Computed values

rutile iridium dioxide, +1.5% uniaxial strain parallel to [001]
functional: PBEsol
resistivity times mean free path, ρλ (along c): 15.02 10⁻¹⁶ Ω m²
energy relative to the unstrained cell: 3.847 meV/atom
uniaxial stress, positive in tension: 7.881 GPa

LaYRu2Si2 (P4mm)
functional: r²SCAN
resistivity times mean free path, ρλ (along c): 16.17 10⁻¹⁶ Ω m²

NiCuLa2Sb2 (P-6m2)
functional: r²SCAN
resistivity times mean free path, ρλ (along c): 45.22 10⁻¹⁶ Ω m²

ordered Mg1.5Cd0.5Cu (P4/mmm)
functional: r²SCAN
resistivity times mean free path, ρλ (along c): 9.291 10⁻¹⁶ Ω m²

InHfY2N (P4/mmm)
functional: r²SCAN
resistivity times mean free path, ρλ (along c): 17.21 10⁻¹⁶ Ω m²

Zn3RuLa2 (R-3m)
functional: PBEsol
resistivity times mean free path, ρλ (along c): 12.80 10⁻¹⁶ Ω m²

AlPt3Sc2 (R-3m)
functional: PBEsol
resistivity times mean free path, ρλ (along c): 7.060 10⁻¹⁶ Ω m²

YCu3Ge (P4mm)
functional: r²SCAN
resistivity times mean free path, ρλ (along c): 10.56 10⁻¹⁶ Ω m²